DFT results

Formula	Space group	Functional	Result
La3SiN	Pnma	r2SCAN+rVV10	shear modulus 21.0 GPa; Young's modulus 57.7 GPa; Poisson ratio 0.37; density 6.12 g/cm³; hydrostatic bulk modulus 75.0 GPa; universal anisotropy index 0.90
bismuth diselenide (BiSe₂)	C2/m, no. 12	r2SCAN+rVV10	electrons per atom (filled shells, Bi 6s) 1.9; band centre from the valence band top (filled shells, Bi 6s) -10.44 eV; electrons per atom (filled shells, Bi 6p) 2.4; electrons per atom (filled shells, Se 4p) 4.4; band centre from the valence band top (filled shells, Se 4p) -2.54 eV